First-principles data

According to DFT (r2SCAN), MoCr4 [#87] has an elastic constant C16 of -27.5 GPa. At the r2SCAN+rVV10 level, Ba3Al3As5 [R-3c] shows an elastic constant C11 of 61.3 GPa, an elastic constant C12 of 32.8 GPa, an elastic constant C13 of 24.8 GPa, an elastic constant C33 of 74.2 GPa, an elastic constant C44 of 27.6 GPa and an elastic constant C14 of -3.0 GPa. According to DFT (r2SCAN), La2NbO5 [#87] has an elastic constant C16 of -20.9 GPa. According to DFT (r2SCAN), NaAlF4 [#63] has an elastic constant C44 of 29.7 GPa, an elastic constant C55 of 53.4 GPa and an elastic constant C66 of 38.0 GPa. According to DFT (r2SCAN), Ba2Ag3InGa4 [P-4m2] has an elastic constant C11 of 92.2 GPa, an elastic constant C12 of 23.1 GPa, an elastic constant C13 of 44.5 GPa, an elastic constant C33 of 79.2 GPa, an elastic constant C44 of 32.5 GPa and an elastic constant C66 of 15.8 GPa. At the DFT (r2SCAN) level, LaIr2Sn2 [#11] shows an elastic constant C46 of -10.5 GPa. At the DFT (r2SCAN) level, TaMn2Ga5 [I4/mmm] shows an elastic constant C11 of 211 GPa, an elastic constant C12 of 74.8 GPa, an elastic constant C13 of 81.2 GPa, an elastic constant C33 of 142 GPa, an elastic constant C44 of 63.5 GPa and an elastic constant C66 of 91.4 GPa. According to r2SCAN+U, NH5VSe2O7 [#11] has an elastic constant C46 of -9.9 GPa. According to DFT (r2SCAN), MgRuRhSn [#216] has an elastic constant C11 of 286 GPa, an elastic constant C12 of 115 GPa and an elastic constant C44 of 108 GPa. At the r2SCAN+rVV10 level, ZrTiTe3 [P21/m] shows an elastic constant C44 of 41.7 GPa, an elastic constant C55 of 39.3 GPa, an elastic constant C66 of 30.9 GPa, an elastic constant C15 of -5.9 GPa, an elastic constant C25 of 3.3 GPa and an elastic constant C35 of 7.4 GPa. At the r2SCAN+rVV10 level, Ag2SnTe3 [Imm2] shows an elastic constant C11 of 62.2 GPa, an elastic constant C12 of 30.3 GPa, an elastic constant C13 of 40.4 GPa, an elastic constant C22 of 63.7 GPa, an elastic constant C23 of 36.5 GPa and an elastic constant C33 of 50.8 GPa. At the DFT (r2SCAN) level, W3NiB3 [#63] shows an elastic constant C44 of 215 GPa, an elastic constant C55 of 244 GPa and an elastic constant C66 of 254 GPa. According to DFT (r2SCAN), Rb2Ti6O13 [#12] has an elastic constant C44 of 73.2 GPa, an elastic constant C55 of 44.5 GPa, an elastic constant C66 of 64.3 GPa, an elastic constant C15 of 9.7 GPa, an elastic constant C25 of 2.7 GPa and an elastic constant C35 of 19.1 GPa. According to DFT (r2SCAN), MgRuGa2 [#14] has an elastic constant C46 of -2.4 GPa. At the r2SCAN+rVV10 level, Pb2Cu3O2(NO3)2(SeO3)2 [Cmc21] shows an elastic constant C11 of 76.3 GPa, an elastic constant C12 of 50.4 GPa, an elastic constant C13 of 26.6 GPa, an elastic constant C22 of 99.5 GPa, an elastic constant C23 of 31.1 GPa and an elastic constant C33 of 57.0 GPa. At the DFT (r2SCAN) level, Ag5Au4Sb [#2] shows an elastic constant C11 of 156 GPa, an elastic constant C12 of 92.1 GPa, an elastic constant C13 of 97.7 GPa, an elastic constant C22 of 140 GPa, an elastic constant C23 of 99.4 GPa and an elastic constant C33 of 140 GPa.